Formula & Symmetry & Case & Method & Remark & Result \\
\hline
Ir2SnPb7 & Cm & - & PBEsol & - & volume 25 Å³/atom \\
Ag2AlAsS4 & P1 & Zn_As, 1 out of 4 & LDA & - & computed widest gap near the Fermi level 1.196 eV; computed gap between filled and empty levels 0.000 eV \\
Sc2HfO5 & Cmcm & - & PBEsol & - & formation energy -3.7 eV/atom \\
CrIr3 & P6_3/mmc & neutral Ir_Cr, periodic cell with 24 atoms & r²SCAN+rVV10 & - & density of states within about 0.4 eV of the Fermi level 0.801 states/eV per atom; spin polarisation near the Fermi level 34.07 %; net spin moment of the cell 5.989 μB; largest spin moment on one atom 2.213 μB \\
LaAuAs & P3m1 & (11-20) surface, 4.4 Å film & HISS & doubtful: it includes the strain energy of another functional's geometry & surface energy 0.9 J/m2 \\
copper(I) tetracyanoborate (CuBC4N4) & P-43m & Re_Cu, 1 out of 4 & r²SCAN+rVV10 & - & net spin moment of the cell 2 μB; largest spin moment on one atom 0.486 μB \\
Ba2IrPt3Ge4 & P-4m2 & neutral Pt interstitial, 30-atom cell, from the pure elements & optB88-vdW & doubtful: it includes the strain energy of another functional's geometry & formation energy 2.1 eV \\
ScBi3Se6 & P21/m & (010) surface, 8.0 Å film & HISS+SOC & - & computed band gap 1.3 eV \\
Sr2IrO3 & Immm & (100) surface, 7.3 Å film & vdW-DF-cx & - & work function 1.8 eV \\
HfTa2Mn3 & - & (110) film, thickness ≈ 9 Å, Re substituted for the outermost Mn & HSE06 & - & density of states within about 0.2 eV of the Fermi level 0.515 states/eV per atom \\
HfMn4As2 & P4_2/mnm & (100) surface, 10.4 Å thick & PBEsol & doubtful & magnetic moment 0.5 μB/atom \\
B3N2As & I-4m2 & (100) surface, 7.1 Å thick & r²SCAN & - & surface energy 0.6 J/m2 \\
Cr3Fe3GeAs2 & P-62m & (10-10) surface, 10.2 Å film & HSE06 & doubtful & work function 4.2 eV \\
Y2PdGa & P4/mmm & (110) surface, 12.4 Å film & r²SCAN & - & surface energy 1.1 J/m2 \\
HfCrSi & Pnma & (001) surface, 11.7 Å thick & r²SCAN & - & work function 4.2 eV \\
NiIn2Te4 & I-4 & - & LAK & - & density of states within about 0.4 eV of the Fermi level 0.748 states/eV per atom \\
PtPd3Ni4Si8 & Pm & Al substituting for Ni (10-fold site), 1 in 8 & PBEsol & - & density of states within about 0.4 eV of the Fermi level 0.303 states/eV per atom \\
La3AuAg3 & Imm2 & - & MACE-MPA-0 (machine-learned potential) & - & lowest optical phonon at the zone centre (negative if imaginary) 28.18 cm⁻¹ \\
TiAl3N4 & I4/mmm & neutral V_N (next to 5 Al and 1 Ti), periodic cell with 40 atoms & r²SCAN & - & density of states within about 0.4 eV of the Fermi level 0.261 states/eV per atom \\
AsTe2 & P-3m1 & (10-11) surface, 15.0 Å film & HSE06 & doubtful: it includes the strain energy of another functional's geometry & surface energy 0.2 J/m2 \\
RbAuTe & P6_3/mmc & (11-20) surface, 7.0 Å thick & MGGAC & - & electron affinity 2.4 eV \\
Mg2Pt4Pd2B & I4/mmm & (101) surface, 13.9 Å thick & PET-OMAD-S (machine-learned potential) & - & surface energy 1.6 J/m2 \\
thallium triiodide (TlI3) & Pnma & (010) surface, 9.3 Å thick & PBEsol & - & ionization potential 5.9 eV \\
V5Ir & Cmmm & (010) surface, 6.2 Å thick & HSE06 & doubtful: it includes the strain energy of another functional's geometry & surface energy 3.5 J/m2 \\
Ca4IrO6 & R-3c & P substituting for O, 4.17% P & SOGGA & - & net spin moment of the cell 1.002 μB; largest spin moment on one atom 0.429 μB \\
MgPb2SnTe4 & P2/m & neutral Mg_Pb (site 2 of 2), periodic cell with 32 atoms & HSE06 & - & computed widest gap near the Fermi level 0.544 eV; computed gap between filled and empty levels 0.544 eV \\
GaAlAsSb & Pmm2 & (100) surface, 14.6 Å film & HSE06 & - & electron affinity 4.0 eV \\
SrAg4 & Fmmm & - & r²SCAN & - & density of states within about 0.4 eV of the Fermi level 0.327 states/eV per atom \\
Ti4Nb3 & I4/mmm & (110) surface, 6.9 Å thick & r²SCAN+D3(BJ) & - & work function 4.6 eV \\
Pd3AgZn & C2/m & (001) surface, 21.1 Å thick & N12 & - & density of states within about 0.2 eV of the Fermi level 0.386 states/eV per atom \\
ScTi2Zn6 & P6/mmm & (10-10) surface, 19.1 Å thick & PET-MAD-S 1.6 (machine-learned potential) & - & surface energy 1.7 J/m2 \\
ordered In0.5Ga0.5Se0.5S0.5 & Ima2 & - & PET-OMat-S (machine-learned potential) & - & formation energy -0.5 eV/atom \\